Calculated properties

[SevenNet-0 (machine-learned potential)] Ca2ThTeS3 (Amm2): enthalpy of formation = -1.9 eV/atom
[MACE-MPA-0 (machine-learned potential)] Ca2Pd2Mg (Immm): enthalpy of formation = -0.7 eV/atom
[r²SCAN+rVV10] ilmenite-type CoVO3 (R-3): enthalpy of formation = -2.1 eV/atom
[PBEsol] Li2AcAlTe2SeS (Cm): enthalpy of formation = -1.2 eV/atom